Calculated properties

Q: What does PET-MAD (on structures that it relaxed, not DFT) give for the (011) surface of TcNi3Ge4 (space group Pm)?
A: The energy barrier for dissociating gaseous H2 on the surface from a machine learning force field (MLFF), with structures optimised by the same model is 0.00 eV and the dissociation barrier of adsorbed H2 (MLIP, on MLIP-relaxed structures) is 0.02 eV.

Q: What does PET-MAD (on structures that it relaxed, not DFT) give for a (112)-oriented LaCu2Sn2 surface (space group P4/nmm)?
A: The energy barrier for dissociating gaseous H2 on the surface from a machine learning force field (MLFF), with structures optimised by the same model is 0.07 eV and the dissociation barrier of adsorbed H2 (MLIP, on MLIP-relaxed structures) is 0.18 eV.

Q: What does PET-MAD (on structures that it relaxed, not DFT) give for a (101)-oriented CoNiGe2 surface (space group Pmn21)?
A: The energy barrier for dissociating gaseous H2 on the surface from a machine learning force field (MLFF), with structures optimised by the same model is 0.03 eV and the dissociation barrier of adsorbed H2 (MLIP, on MLIP-relaxed structures) is 0.12 eV.